Simulation summary

| Formula | Space group | Theory | ηQ(Ti) | CQ(⁴⁹Ti) [MHz] |
|---|---|---|---|---|
| TiO | Pm-3m | r2SCAN+rVV10 | 0.00 | 4.06 |